At the r2SCAN+rVV10 level, the reaction Ru(chd)(CO)3 → C9H7O3Ru* + H* (by C-H scission; Ru(chd)(CO)3 = tricarbonyl(1,3-cyclohexadiene)ruthenium) at a full inhibitor layer of acetylacetone (enol) (bound by Hacac → C5H7O2* + ½ H2; 2.5 per nm²), less one molecule per cell, on bare ruthenium(0001) (1.57 nm² supercell) shows a Bader atomic charge of the Ru atom taking part in the reaction, at the transition state of 0.07 e, a Bader atomic charge of the C atom taking part in the reaction, at the transition state of -0.31 e and a Bader atomic charge of the H atom taking part in the reaction, at the transition state of -0.06 e.